Calculated properties

We ran GGA-PBEsol on NbW2Pd3 (P4/mmm) and found that its average volume per atom is 15.1 A^3/atom.